{"compound": "hexagonal HfCo3B2", "space_group": "#191", "system": "r2SCAN structure", "method": "r2SCAN", "remark": "the lattice has imaginary phonons at 295 K in one or more functionals", "ballistic conductance per area (across the (0001) plane) [×10¹⁵ S/m²]": 0.937, "ballistic conductance per area (across the (10-10) plane) [×10¹⁵ S/m²]": 0.379, "ballistic conductance per area (across the (11-20) plane) [×10¹⁵ S/m²]": 0.378, "ballistic conductance per area (across the (10-11) plane) [×10¹⁵ S/m²]": 0.826}
{"compound": "adsorbed Al(C2H5)Cl2 on Al/Ni-terminated NiAl(110)", "method": "detailed balance with unit sticking on r2SCAN+rVV10//rev-vdW-DF2", "remark": "the same calculation in rev-vdW-DF2 missed its lab check on binding energies", "log10 of the desorption rate constant in s⁻¹ (200 °C)": -0.9, "log10 of the desorption rate constant in s⁻¹ (300 °C)": 2.2, "log10 of the desorption rate constant in s⁻¹ (400 °C)": 4.4}
{"compound": "cubic ScAl", "space_group": "#221", "system": "0.2 at.% excess Al", "method": "PBEsol + dilute-defect thermodynamics", "remark": "the same calculation in r2SCAN missed its lab check on diffusion in compounds; a lower path may exist", "effective activation energy at 300 °C of diffusion by the Sc interstitial, formation plus migration [eV]": 5.42}
{"compound": "H_i in a-In-Ga-O (In:Ga = 1:1)", "method": "r2SCAN", "remark": "a learned potential made the glass; not checked against measurements", "standard deviation over sites of the lowest single-hop barrier (charge +1, the proton moves to another O) [eV]": 0.29}
{"compound": "low-density amorphous structure of InGaZnO4 at 4.75 grams per cubic centimetre", "system": "O atom (bonded to 2 In, 1 Ga and 1 Zn; 2.41 Å from the defect) at an O vacancy (charge 0; the missing O was bonded to 2 In, 1 Ga and 1 Zn; nearest metals Ga at 2.0 Å, Zn at 2.5 Å, In at 2.6 Å, In at 2.9 Å and Zn at 3.3 Å)", "method": "LAK on r2SCAN geometries", "remark": "such values missed their lab check; a learned potential made the glass", "quadrupole coupling C_Q of ¹⁷O [MHz]": -3.06}
{"compound": "first transition state in the aqueous cleavage of the Si-O bond of Si(OH)2-O in the ring Si(OH)2O(Si(OH)2O)3 (a cluster model of SiO2) by water (helped by H3PO4)", "system": "3 further explicit waters, etchant at 1 mol/L, associative path; at this point: Si-O forms", "method": "B3LYP-D4/C-PCM", "Si-O distance (bond to the leaving group) [Å]": 1.698, "magnitude of the imaginary frequency [cm-1]": 127, "Si-O distance (forming bond) [Å]": 2.292, "angle between the forming bond and the bond to the leaving group [degrees]": 179}
{"compound": "monoclinic hafnia", "system": "substitutional W on the Hf site, charge -2, spin 1, about C1 symmetry, nucleus: W with 6 O at 2.03 to 2.36 Å, part of the defect and with the most spin", "method": "HSE06", "remark": "transition-metal guests' couplings missed their lab check; this charge is never the stable one; much of the isotropic part may be the PAW potential's error; the PAW potential made test molecules' isotropic parts too large; the orbital term is left out, and may be large; the isotropic part lacks core polarization; in a test radical the isotropic part was over 25% off the all-electron value", "isotropic ¹⁸³W hyperfine coupling a [MHz]": -156}
{"compound": "adsorbate-free Mo (110) facet", "system": "surface Mo atom (bonded to 10 Mo, and to O of the adsorbate; 0.1 Å above the adsorbate-free surface's top heavy atom) beside intact adsorbed NO, coverage 0.89 per nm²", "method": "r2SCAN on r2SCAN+rVV10 geometries", "Bader charge of Mo (ground state) [e]": 0.22, "Bader charge of Mo (with the core hole, counting its charge) [e]": -0.20}
{"compound": "wurtzite AlN with 25% In on the cation sublattice, the In atoms occupying only every other basal plane", "system": "stress-free, Al36In12N48 cell, lowest unconstrained path found for polarization reversal in 48 formula units", "method": "r2SCAN", "remark": "not checked against measurements", "switching barrier [meV per formula unit]": 99.8}
{"compound": "amorphous In-Ga-Zn-O (In:Ga:Zn = 2:1:3)", "system": "In atom (neighbours O at 2.05, 2.09, 2.16, 2.32 and 2.39 Å; nearest metal Zn at 2.77 Å; 2.05 Å from the defect) at an O vacancy (charge +1; the missing O was bonded to 3 In and 1 Zn; nearest metals Zn at 1.9 Å, In at 2.1 Å, In at 2.6 Å, In at 2.6 Å and In at 3.2 Å)", "method": "HSE06 on r2SCAN geometries", "remark": "not checked against measurements; a learned potential made the glass; it may ionize in a larger cell; this method's Ga and In couplings were 30 to 70% too small in two measured radicals; the isotropic part lacks core polarization; this form is never the stable one in HSE06", "isotropic ¹¹⁵In hyperfine coupling [MHz]": 1392, "principal ¹¹⁵In hyperfine value (smallest in size) [MHz]": 1307, "principal ¹¹⁵In hyperfine value (middle in size) [MHz]": 1313, "principal ¹¹⁵In hyperfine value (largest in size) [MHz]": 1555}
{"compound": "amorphous SiOₓ with x = 1.5 (modelled as Si44O66)", "system": "reaction Si-O + H2O → Si-OH + H-O of one molecule with one Si-O bond, at one 1.65 Å bond picked for a low transition state, with the attacked Si bonded to 3 O and 1 Si, and the leaving O to 2 Si at an angle of 121° to the bond", "method": "r2SCAN on r2SCAN+rVV10 geometries", "remark": "not checked against measurements; the glass is a bond-switching model", "energy of the molecule beside the bond before it reacts (relative to the free gas and the empty glass) [eV]": -0.34}
{"compound": "reaction HF* + O* → OH* + F* on Ru(0001)", "method": "optB88-vdW//rev-vdW-DF2", "remark": "the same calculation in rev-vdW-DF2 missed its lab check", "activation barrier from the separately adsorbed reactants [eV]": 0.13}